[PET-OMAD-S (machine-learned potential)] monoclinic Hf2ReS3Se2Te (Cm, no. 8) (remark: doubtful: it includes the strain energy of another functional's geometry): energy of mixing from Hf3S3Se2Te and Re3S3Se2Te in the Cm structure = -74.41 meV/atom